Computed values

ordered Mg₀.₅Zn₀.₅Te (space group R3m, no. 160), (0001) in-plane biaxial strain of +1.5% | PBEsol | E(ε) − E(0) 2.821 meV atom⁻¹ | average in-plane stress (σ_xx + σ_yy)/2 (tensile > 0) 1.115 GPa